First-principles data

clean Mo(110), band of the antisymmetric Mo-O stretch of O bonded to three Mo (the higher in wavenumber of 2 such; one mode per cell) at the reacting site after the step OH* → O* + H* (earlier: OH is adsorbed alone), supercell cross-section 1.1 nm² / rev-vdW-DF2 (remark: not checked against measurements; the product may have lower forms) / surface-normal component of the infrared intensity per cell 0.0 km/mol
monoclinic HfO2(001), hydroxylated, with 7.6 bridging OH groups per square nanometre, etch step *Hf + *OH + HF(g) + NH3(g) → *Hf-F + H2O(g) + NH3(g) (HF turning OH into H2O, with NH3 as the proton's relay), 1.06 nm^2 surface supercell / RPBE//r2SCAN+rVV10 (remark: not checked against measurements; a better way to the gas may need less; the product is barely a minimum) / energy to desorb both gaseous products 0.76 eV
amorphous phase of In-Ga-Zn-O with 1:4:1 cation stoichiometry, O atom (bonded to 1 In and 2 Ga; 3.86 Å from the defect) at interstitial H (charge +1; as a hydroxyl; nearest metals Ga at 2.4 Å, Ga at 2.4 Å, Ga at 2.8 Å, Zn at 3.0 Å and Ga at 3.1 Å) / r2SCAN (remark: such values missed their lab check; a learned potential made the glass) / ¹⁷O quadrupole coupling C_Q (eQV_zz/h) 3.58 MHz / quadrupole asymmetry parameter η 0.51
OH-terminated amorphous InGaZnO4 (6.9 OH nm⁻²), band of the rock of CH3 bonded to Al (the higher in wavenumber of 2 such; 2 modes per cell) at the reacting site before the step O-H* + O-AlMe2* → (O)2AlMe* + CH4 (earlier: AlMe3 monomer binds at O-H and loses Me as CH4), supercell cross-section 1.2 nm² / rev-vdW-DF2 (remark: not checked against measurements; one small patch, and a learned potential made the glass) / surface-normal component of the infrared intensity per cell 22 km/mol
hexagonal AlTa2C (P63/mmc), Hf incorporated on the Al sublattice / r2SCAN / Hf magnetic moment 0 μ_B / relaxation volume 7.5 Å3 / shortest hafnium-tantalum distance 2.91 Å / shortest hafnium-aluminum distance 3.05 Å
the gas-phase dissociative electron attachment e⁻ + SbH2(NHtBu) → SbH2 + NHtBu⁻ / CCSD(T)//ωB97X-D3(BJ) (remark: not checked against measurements) / thermochemical reaction threshold ΔE(0 K) 1.55 eV
amorphous phase of In-Ga-Zn-O with 1:2:1 cation stoichiometry, In atom (bonded to 6 O; 3.04 Å from the defect) at interstitial H (charge +1; as a hydroxyl; nearest metals Ga at 2.4 Å, Ga at 2.5 Å, In at 2.6 Å, Ga at 2.7 Å and In at 3.0 Å) / LAK on r2SCAN geometries (remark: such values missed their lab check, which had only other elements; a learned potential made the glass) / quadrupole coupling constant C_Q of ¹¹⁵In 409 MHz
aqueous [VO(C2O4)(H2O)3] complex, octahedral, doublet, ligand bound by 2 carboxyl O; ligand, in any protonation state: oxalate / B3LYP-D4/C-PCM with 12 explicit outer waters / average bond distance between V and the carboxyl O of the ligand 2.002 Å / average V–O(oxo) bond length 1.596 Å / average vanadium–water bond length 2.131 Å / number of solute–H···OH₂ hydrogen bonds to the outer waters 6 / number of H-bonds accepted from outer-shell waters 5